When η-Mo₆Co₆C is calculated with DFT-r2SCAN, the average Mo Bader charge is 0.55 e, the average Co Bader charge is -0.29 e and the average C Bader charge is -1.58 e.
When BaSr₃Mg₂ (P4mm) is calculated with DFT-r2SCAN, the bulk modulus is 15 GPa.
We ran DFT-r2SCAN on BaBeSiO₄ (Cm) and found that its bulk modulus is 96 GPa.
When LaLuNi₂Al₄ (Amm2) is calculated with DFT-r2SCAN, the average La Bader charge is 1.27 e, the average Lu Bader charge is 1.52 e, the average Ni Bader charge is -3.02 e and the average Al Bader charge is 0.81 e.
When C₁₄H₂₄Cu₂O₁₈ (P1̄) is calculated with r²SCAN+rVV10, the d_NN(H–O) is 0.97 Å, the d_NN(H–C) is 1.08 Å, the d_NN(C–O) is 1.25 Å, the nearest-neighbour spacing d(C–C) is 1.38 Å and the d_NN(Cu–O) is 1.94 Å.
We ran DFT-r2SCAN on Mg₂PtGa (P6₃/mmc) and found that its mean Bader basin volume V_Bader of Mg is 6.5 Å³, its mean Bader basin volume V_Bader of Pt is 38.4 Å³ and its mean Bader basin volume V_Bader of Ga is 19.3 Å³.
We ran DFT-r2SCAN on AuTi₂S₄ (Fd3̄m) and found that its magnitude of m_s(Ti) with SOC is 0.35 Bohr magnetons and its total spin magnetization with SOC is 0.80 μB per formula unit.
When Ba3InNb2O9 (P-3m1) is calculated with DFT-r2SCAN, the mean Bader basin volume V_Bader of Ba is 21.8 Å³, the mean Bader basin volume V_Bader of In is 11.0 Å³, the mean Bader basin volume V_Bader of Nb is 9.4 Å³ and the mean Bader basin volume V_Bader of O is 13.0 Å³.
We ran r²SCAN+U shifted to the HSE06 gap on Na₃Yb₂CrO₆ (C2/m) and found that its photon energy at which the direct absorption coefficient reaches 1 μm⁻¹ is 4.50 eV, its calculated absorption threshold measured from the band-gap energy is 0.04 eV, its photon energy at which the direct absorption coefficient reaches 10 μm⁻¹ is 6.21 eV, its linear absorption coefficient (direct transitions, 589 nm) is 0.00 per μm and its photovoltaic efficiency limit of a 0.5 μm film from direct optical transitions is 0.0 %.
We ran r²SCAN shifted to the HSE06 gap on CuGeO₃ (P2₁/c) and found that its photon energy at which the direct absorption coefficient reaches 1 μm⁻¹ is 3.37 eV, its calculated absorption threshold measured from the band-gap energy is 0.00 eV, its photon energy at which the direct absorption coefficient reaches 10 μm⁻¹ is 3.39 eV, its linear absorption coefficient (direct transitions, 589 nm) is 0.00 per μm and its photovoltaic efficiency limit of a 0.5 μm film from direct optical transitions is 1.6 %.
We ran r²SCAN+U on MgFe2NbO6 (P1) and found that its average Mg Bader charge is 1.77 e, its average Fe Bader charge is 1.69 e, its average Nb Bader charge is 2.85 e and its average O Bader charge is -1.33 e.
We ran r²SCAN+U on Cu₃TiCl₂F₆ (P1̄) and found that its per-atom electron population of the occupied F(2p) states is 5.6 and its F 2p-band center vs. VBM (occupied states) is -5.32 eV.